Formula & Case & Theory & Energy difference ΔE with respect to the unstrained lattice [meV atom⁻¹] & avg. in-plane σ$_{2D}$ (tension > 0) [N/m] \\
\hline
Al2BN3 & sheet, -2% biaxial strain in its plane & DFT (PBE) & 25.42 & -5.519 \\